formula & case & theory & remark & gallium-71 quadrupolar coupling C_Q [MHz] & ηQ \\
\hline
amorphous InGaZnO4 & Ga atom (bonded to 5 O; 3.52 Å from the defect) at interstitial H (charge -1; as a hydroxyl; nearest metals Zn at 2.6 Å, Zn at 2.7 Å, In at 2.7 Å, In at 2.9 Å and Zn at 3.4 Å) & r²SCAN & such values missed their lab check; a learned potential made the glass; it may ionize in a larger cell; metals trap two of the electrons, and in HSE06 such forms are almost never as stable as charge +1 & 16.5 & 0.44 \\